{"formula": "bilayer of H-MoSeTe (Se-Mo-Te from the bottom) on H-MoSeTe (Te-Mo-Se from the bottom) in AbA BcB stacking", "case": "stacking sequence read from the bottom up, capital letters denote anions", "xc": "r2SCAN+rVV10", "remark": "not checked against measurements", "interlayer spacing d (between the facing atomic planes) [angstrom]": 3.162, "electrostatic potential of the top vacuum region relative to the bottom one [mV]": -67.5, "interlayer C-mode frequency (rigid-layer approximation) [cm-1]": 16.1, "ω_LBM (rigid layers) [cm-1]": 27.4, "valence band splitting at the K point (top two bands) [meV]": 69, "ΔV (electrostatic potential averaged over atomic sites, top layer − bottom layer) [mV]": -65.8}
{"formula": "a parallel bilayer of GaSe-type GaTe in AbbA BccB stacking", "case": "sites lettered from the bottom, anions in capitals", "xc": "rev-vdW-DF2", "remark": "not checked against measurements; sensitive to the choice of valence shells", "interlayer spacing d (between the facing atomic planes) [angstrom]": 3.403}
{"formula": "AbC AbC-stacked ZrSSe/HfSe2 heterobilayer with ZrSSe on top, ordered S-Zr-Se from the bottom", "case": "site order bottom to top, uppercase = anion, coherently strained layers", "xc": "rev-vdW-DF2", "remark": "not checked against measurements; sensitive to the choice of valence shells", "interlayer spacing d (between the facing atomic planes) [angstrom]": 2.966}
{"formula": "bilayer of GaSe-type GaInTe2 (Te-Ga-In-Te from the bottom) in AbbA BccB stacking", "case": "stacking sequence read from the bottom up, capital letters denote anions", "xc": "optB86b-vdW", "remark": "not checked against measurements; sensitive to the choice of valence shells", "interlayer spacing d (between the facing atomic planes) [angstrom]": 3.294}